{"compound": "Ga2Al3NPAs3", "space_group": "Cm", "method": "r2SCAN0+SOC", "ΔH_mix relative to Ga5NPAs3 (Cm) and Al5NPAs3 (Cm) [meV/atom]": 44.91}